- strontium peroxide (Cmcm, #63), potassium-for-strontium substitution (K_Sr), 1 in 12: GGA-PBEsol (remark: doubtful: the moment doesn't fit the electron count, so bands are partly filled on this k-mesh) total magnetization of the cell 0.776 Bohr magnetons, maximum spin magnetic moment on a single atom 0.097 Bohr magnetons
- PbBiPO5 (P-1, #2): HSE06 mean atomic volume 15.7 A^3/atom